When a metal with a share of the trapped electrons at an O vacancy (charge 0) in indium gallium oxide (amorphous, 2 In per 1 Ga) is calculated with r2SCAN (remark: such values missed their lab check, which had only other elements; a learned potential made the glass; some sites may ionize in a larger cell; some sites aren't minima in HSE06; some sites include a lasting rearrangement of the glass), the mean magnitude of the ¹¹⁵In quadrupolar coupling constant C_Q over 40 sites where that atom is In is 211 MHz, the smallest absolute ¹¹⁵In quadrupole coupling constant C_Q among 40 sites where the atom is In is 25 MHz, the max abs(C_Q) for ¹¹⁵In over 40 sites where that atom is In is 400 MHz, the 1σ variation over 40 In sites in the unsigned ¹¹⁵In NMR quadrupolar coupling C_Q is 91 MHz, the mean absolute ¹¹⁵In NQCC (C_Q) for the 5 sites with 3 O in the first coordination shell is 280 MHz and the mean absolute ¹¹⁵In NQCC (C_Q) for the 16 sites with 4 O in the first coordination shell is 226 MHz.

When a metal with a share of the trapped electrons at an O vacancy (charge 0) in indium gallium oxide (amorphous, 1 In per 2 Ga) is calculated with r2SCAN (remark: such values missed their lab check, which had only other elements; a learned potential made the glass; some sites may ionize in a larger cell; some sites include a lasting rearrangement of the glass), the mean absolute ¹¹⁵In NQCC (C_Q) for the 5 sites with 5 O in the first coordination shell is 271 MHz.